Computed values

Compound  Case  Method  Remark  Result
R-stacked bilayer of trigonal prismatic WS2 with the top-layer anions directly above the bottom-layer metal atoms  out-of-plane pressure of 4 GPa, stacking labeled bottom to top, anions in uppercase  r²SCAN+rVV10  not checked against measurements  valence band maximum at the Γ point with respect to the top-surface vacuum level -5.332 eV; contribution of layer 1 from the bottom to the valence band maximum 45 %; contribution of layer 2 from the bottom to the valence band maximum 55 %; CB edge position (K point) vs. top vacuum level -4.138 eV; fraction of the CBM probability density in layer 1 from the bottom 100 %; fraction of the CBM probability density in layer 2 from the bottom 0.00 %
4-layer stack of H-MoTe2 in AbA CaC AbA BcB stacking  anion positions in capital letters, lowest atomic plane first  LDA  not checked against measurements  valence band edge Ev relative to the vacuum above the top surface -5.074 eV; EC − E_vac,top -4.291 eV